Simulation summary

| Formula | Space group | System | Method | Remark | Result | measured |
|---|---|---|---|---|---|---|
| tetragonal Cr₃S₂ | I4/mmm | - | r²SCAN+D3(BJ) | - | density of states within about 0.2 eV of the Fermi energy 0.978 states/eV per atom | - |
| hexagonal Al₂B | P6₃/mmc | in the Al₂C lattice | r²SCAN+D3(BJ) | - | nearest-neighbor distance averaged over all atoms 2.088 Å; ⟨d_NN⟩ (B site, 6-fold coordination) 2.088 Å | - |
| K2CuBi | Cmcm | - | r²SCAN+D4 | - | hole effective mass m_h* harmonically averaged over directions 1.318 mₑ | - |
| orthorhombic ordered CdS₀.₅Te₀.₅ | Pmn2₁ | at p = 2 GPa | PBEsol | without LO-TO splitting | highest-frequency Γ mode without LO–TO splitting 284 cm-1 | - |
| orthorhombic BiAsO₄ (bismuth orthoarsenate) | Pbcn | - | PET-OMat-S (machine-learned potential) | - | K_0 113 GPa | - |
| LaAlTa2O8 | P2/m | - | PET-OMAD-S (machine-learned potential) | - | average volume per atom 12.3 A^3/atom | - |
| rhombohedral BaTiO3 | R3m | at 16 GPa | GLLB-SC | - | calculated minimum direct energy gap 3.924 eV | BaTiO3 (P4mm) at ambient pressure: smallest direct gap = 3.05 eV (298 K, optical absorption) |
| orthorhombic TaVNb₂W₂C₆ | Amm2 | - | HSE06 | - | density of states within about 0.4 eV of the Fermi energy 0.369 states/eV per atom; highest Gamma-point phonon wavenumber of the calculated cell 695.4 cm-1 | - |
| triclinic BaSr₂Pb₃Se₅S | P1 | - | PBEsol | - | K_0 49 GPa | - |
| monoclinic InGa₂Te₂Se | Cm | under biaxial strain of +1.5% in the (001) plane | r²SCAN+rVV10 | - | E_strain 2.268 meV/atom; average in-plane stress (tensile positive) 0.766 GPa | - |
| hexagonal Hf₂InN | P6₃/mmc | under biaxial strain of +1% in the (112̄0) plane | HSE06 | without LO-TO splitting | highest-frequency Γ mode without LO–TO splitting 541 cm-1 | - |
| monoclinic TlCdFBr₂ | P2₁/m | under biaxial strain of -0.5% in the (001) plane | Hartree-Fock | - | calculated minimum direct energy gap 10.27 eV | - |
| tetragonal Mg₂ScIn | P4/mmm | - | r²SCAN+SOC | - | average volume per atom 22.0 A^3/atom | - |
| MgTl2SnS4 | I-42m | - | PBEsol | - | K_0 32 GPa | - |
| RbScS2O8 | P-3m1 | - | r²SCAN+D3(BJ)-ATM | - | static k value 6.9 | - |
| trigonal HfNb₃CN₃ | P3m1 | - | HISS+SOC | - | density of states within about 0.2 eV of the Fermi energy 0.326 states/eV per atom | - |
| Cd3Zn2S3Se2 | R3m | - | PBEsol | - | lowest optical-branch frequency at the BZ center (negative for an imaginary mode) 28.65 cm-1 | - |
| tetragonal Ge₃Si₂C | I4̄m2 | (001) biaxial strain, ε_∥ = +1%, ε_⊥ = 0 | r2SCAN | - | density of states within about 0.2 eV of the Fermi energy 0.024 states/eV per atom; E_strain 2.474 meV/atom; average in-plane stress (tensile positive) 2.248 GPa | - |
| monoclinic ordered Cd₀.₅Hg₀.₂₅Zn₀.₂₅Se | Cm | under biaxial strain of -0.8% in the (001) plane | TPSS | - | calculated minimum direct energy gap 0.357 eV | - |
| monoclinic SnPbGe₂CSi₃ | Pm | - | PBEsol | - | average volume per atom 21.6 A^3/atom | - |
| rhombohedral In₆NP₄As | R3 | - | r2SCAN | without LO-TO splitting | highest-frequency Γ mode without LO–TO splitting 458 cm-1 | - |
| rhombohedral RbPt₂Se₃ | R3̄m | - | PBEsol | - | average volume per atom 26.6 A^3/atom | - |
| Zr2BTe | R-3m | - | HSE12s | - | average volume per atom 19.3 A^3/atom | - |
| tetragonal Sr₂SiAl₇ | P4̄m2 | - | HSE06 | - | density of states within about 0.2 eV of the Fermi energy 0.238 states/eV per atom | - |
| rhombohedral ordered Sn₀.₂₅Ge₀.₇₅ | R3m | under biaxial strain of -0.5% in the (0001) plane | PBEsol | - | density of states within about 0.2 eV of the Fermi energy 0.068 states/eV per atom; E_strain 0.530 meV/atom; average in-plane stress (tensile positive) -0.671 GPa | - |
| orthorhombic LaZr₃ | Pmm2 | - | MACE-MPA-0 (machine-learned potential) | - | lowest optical-branch frequency at the BZ center (negative for an imaginary mode) 43.50 cm-1 | - |
| tetragonal AuZn₂AlTe₄ | I4̄2m | - | optPBE-vdW | - | θ_D^el 193.2 K | - |
| monoclinic Ca₄Cu₃AuGa₂ | Cm | under biaxial strain of +1% in the (001) plane | r2SCAN | - | average volume per atom 21.4 A^3/atom | - |
| orthorhombic Ru₃Ni₂ | Cmmm | - | HSE06 | without LO-TO splitting | highest-frequency Γ mode without LO–TO splitting 301 cm-1 | - |
| AgCuAl2O4 | P-6m2 | -3.6% biaxial strain in the (0001) plane | M06-SX | - | calculated band gap E_g 2.85 eV | - |
| HfV3CN3 | Amm2 | - | r2SCAN | - | formation energy -1.17 eV atom⁻¹ | - |
| AlB2N2P | I-4m2 | - | HLE16 | - | direction-averaged optical dielectric constant 6.072; isotropically averaged refractive index n(λ → ∞) 2.464 | - |